methylated amorphous SiO2 (a model of SiOCH), with 2.8 Si-CH3 and 1.4 OH per nm², carrying the product of O-H* + Ru(dmbd)(CO)3 → O-Ru(CO)3(dmbd·H)*, H2 adsorbed, 1.45 nm² periodic slab model | HSE06-D3(BJ)//r2SCAN+rVV10 (remark: not checked against measurements; one patch of a glass that a learned potential made; the slab may have a lower form) | E_ads of the molecule (negative = bound): -0.08 eV